## In-Zn-O in the amorphous phase (In:Zn at. ratio 1:1), O atom (bonded to 2 In and 2 Zn; 3.56 Å from the defect) (the higher in coupling of 2 such) at an O vacancy (charge +2; the missing O was bonded to 1 In and 2 Zn; nearest metals Zn at 2.0 Å, Zn at 2.1 Å, In at 2.2 Å, Zn at 3.4 Å and Zn at 3.6 Å)
r2SCAN meta-GGA results
remark: such values missed their lab check; a learned potential made the glass; the sign means little, as η is near 1
NQCC C_Q for ¹⁷O: 2.64 MHz
quadrupolar asymmetry parameter η_Q: 0.90